Computed values

MoRu6 (C2/m), (100) surface, 8.4 Å film | PBEsol | WF: 4.53 eV